* YCu4Zn2 in I4/mmm, (100) surface, 12.7 Å film: hybrid DFT (HSE06) work function φ 4.01 eV
* Mn2CoAl2B2 in Cmmm, (100) surface, 5.7 Å film: HSE12s (remark: doubtful: the cells may differ in a second way, such as a distortion that only some of them made, so their differences needn't come from the stated change) work function φ 4.24 eV
* (010) TiVO$_4$ surface in Pmc2$_1$, film thickness 8.7 Å: DFT (PBEsol) work function φ 4.86 eV
* Pt2AuSn4 in R-3m, (10-11) surface, 11.3 Å film: DFT (LDA) (remark: doubtful) work function φ 4.54 eV
* (110) MgVRu$_2$ surface in P4/mmm, film thickness 4.2 Å: HISS work function φ 4.46 eV
* (100) Nb$_6$WRh surface in I4/mmm, film thickness 4.6 Å: DFT (PBEsol) work function φ 4.40 eV
* MnGeS$_4$ in C2/m, free-standing 2D crystal, 1L nanosheet: r2SCAN+rVV10 work function φ 6.46 eV
* (10-11) Fe$_3$Al surface in P6$_3$/mmc, film thickness 9.0 Å: DFT (r2SCAN) work function φ 4.08 eV
* (001) Hf$_2$CoNi$_6$ surface in C2/m, film thickness 5.9 Å: r2SCAN+rVV10 work function φ 4.91 eV
* (100) LaRhGa surface in P4/nmm, film thickness 6.4 Å: hybrid DFT (HSE06) work function φ 3.02 eV
* Fe2Co3Ni2, (100) film, about 8 Å thick (on the ordered crystal's own axes): DFT (r2SCAN) work function φ 4.10 eV
* (110) MgScHfFe surface in P4mm, film thickness 4.3 Å: mTASK work function φ 3.19 eV
* (11-20) ScZrP$_2$ surface in R-3m, film thickness 9.2 Å: DFT (PBEsol) work function φ 3.93 eV
* (110) RhPdZnGa surface in P4mm, film thickness 10.7 Å: HSE12 work function φ 4.82 eV
* (111) L12 PtNi$_3$ surface in Pm-3m, film thickness 4.2 Å: DFT (LDA) work function φ 5.60 eV
* (100) Pd$_8$SbTe$_2$ surface in C2/m, film thickness 14.2 Å: DFT (r2SCAN) work function φ 4.56 eV
* (11-20) La$_2$Y$_3$ surface in R-3m, film thickness 7.2 Å: r2SCAN+SOC work function φ 2.89 eV
* (110) CaPdBi surface in F-43m, film thickness 4.7 Å: DFT (PBEsol) work function φ 3.32 eV
* BaSr in Fd-3m, (001) surface, 9.6 Å film: r2SCAN+SOC work function φ 2.40 eV
* (11-20) Hf$_3$TiBi$_2$P$_2$ surface in P3m1, film thickness 9.4 Å: DFT (r2SCAN) work function φ 4.17 eV
* Ti2MoGe2 in P4/mbm, (101) surface, 12.3 Å film: DFT (PBEsol) work function φ 4.04 eV
* Nb$_5$Pd$_4$As$_4$, slab cut parallel to the (110) plane, ~7 Å thick, outermost Pd replaced by Ni: hybrid DFT (HSE06) work function φ 4.18 eV
* (100) Zr$_4$NiGa surface in I422, film thickness 13.3 Å: hybrid DFT (HSE06) work function φ 3.05 eV
* SrAu2Zn2 in I4/mmm, (100) surface, 6.3 Å film: PBEsol+D3(BJ) work function φ 3.68 eV
* (110) MoPt$_2$Ag surface in P4/mmm, film thickness 7.9 Å: HISS+SOC work function φ 4.72 eV
* (10-10) Mg$_3$Ir$_2$PtIn$_3$ surface in P-62m, film thickness 13.2 Å: r2SCAN+SOC work function φ 4.12 eV
* La6Co2Ni in P-31m, (10-10) surface, 11.9 Å film: DFT (r2SCAN) work function φ 2.84 eV
* Ti3Al7 in C2/m, (110) surface, 3.7 Å film: r2SCAN+rVV10 work function φ 4.27 eV
* (001) B1 AmP surface, film thickness 14.0 Å: MS-B86bl work function φ 3.42 eV
* ScGaAl, (001) film, about 8 Å thick (on the ordered crystal's own axes), with Cd for the outermost Ga: mBEEF work function φ 3.78 eV
* (10-11) Ti$_2$Pd$_2$Sn surface in R-3m, film thickness 11.1 Å: DFT (PBEsol) work function φ 3.96 eV
* (101) Mg$_3$PtAu$_2$ surface in P4/mmm, film thickness 9.1 Å: DFT (r2SCAN) work function φ 3.81 eV